First-principles data

At the r2SCAN on r2SCAN+rVV10 geometries level, a Hf atom (in C6H16HfN2; bonded to 2 N, and to 3 O of the surface) of the adsorbed product of the step O-H* + O-Hf(NEtMe)3* → (O)2Hf(NEtMe)2* + HNEtMe (earlier: Hf(NEtMe)4 binds at O-H and loses NEtMe as HNEtMe) on HfO₂(001) (monoclinic, hydroxylated, bridging OH at 7.6 nm⁻²) (coverage 0.95 per nm²) (remark: the product may have lower forms) shows a Bader charge of Hf (ground state) of 2.47 e, a Bader charge of Hf (with the core hole, counting its charge) of 2.55 e and an adsorbate's gain of Bader electrons with the core hole (which overstates the charge transfer) of 0.48.
According to r2SCAN meta-GGA, Si on Hf's site next to a vacancy of O in HfZrO4 (space group Pc) (polar orthorhombic phase, Hf and Zr in alternate (001) planes, charge +2, on the O site with 2 Hf at 2.04 to 2.14 Å and 1 Zr at 2.17 Å) has a Bader charge of Hf (one atom 3.0 Å from the defect's centre) of 2.61 e, a Bader charge of O (one atom 3.0 Å from the defect's centre) of -1.31 e, a Bader charge of O (one atom 3.1 Å from the defect's centre) of -1.36 e, a Bader charge of O (mean over 2 atoms 3.3 Å from the defect's centre) of -1.30 e, a Bader charge of O (mean over 2 atoms 3.4 Å from the defect's centre) of -1.35 e and a Bader charge of Zr (one atom 3.7 Å from the defect's centre) of 2.69 e.
At the r2SCAN on r2SCAN+rVV10 geometries level, a Hf atom (in C6H16HfN2; bonded to 2 N, and to 2 O of the surface) of the adsorbed product of the step O-H* + O-Hf(NEtMe)3* → (O)2Hf(NEtMe)2* + HNEtMe (earlier: Hf(NEtMe)4 binds at O-H and loses NEtMe as HNEtMe) on amorphous SiO2 with 4.1 OH per nm² (coverage 0.69 per nm²) (remark: one small patch, and a learned potential made the glass; the surface is metastable, as it has a lower form; the product may have lower forms) shows a Bader charge of Hf (ground state) of 2.42 e, a Bader charge of Hf (with the core hole, counting its charge) of 2.47 e and an adsorbate's gain of Bader electrons with the core hole (which overstates the charge transfer) of 0.29.